DFT results

Pb4HgS3Se2 (I4mm) was studied in HSE06, where its calculated energy gap equals 0.00 eV.
WMn2Al (P4/mmm) was studied in rSCAN (remark: doubtful), where its average volume per atom equals 14.3 Å3/atom.
Within r²SCAN, SrCu$_{3}$O$_{4}$ (Pm-3n) is found to have an average volume per atom of 11.4 Å3/atom.
Within PBEsol+DMFT, Cr$_{2}$GaN (R3m) is found to have a calculated energy gap of 0.00 eV.
Within MACE-MPA-0 (machine-learned potential), Au2GaSe3 (Cc) (remark: without LO-TO splitting) is found to have a highest phonon wavenumber at q = 0 (without LO–TO splitting) of 207 1/cm.
C12H8AgN5O3 (C2) was studied in SOGGA11, where its harmonic mean of the directional hole effective masses equals 4.965 mₑ.
Pb$_{2}$Ti$_{2}$O$_{5}$ (P4/mmm) was studied in r²SCAN, where its mass per unit volume equals 7.836 g/cm³, its average distance from each atom to its closest neighbor equals 2.134 angstrom, its lattice parameter a equals 3.878 angstrom, its unit-cell edge length c equals 8.318 angstrom and its average distance from the Pb site to its first coordination shell equals 2.823 angstrom.
Within vdW-DF-cx, Hf3PtS2Se6 (P2/m) (+0.5% uniaxial strain along [010]) is found to have a calculated energy gap of 0.23 eV.